{"formula": "LaCrFeP2", "sg": "I-4m2", "xc": "DFT-r2SCAN", "interband contribution to ε2 at 3 eV": 9.2, "interband contribution to ε2 at 5 eV": 10}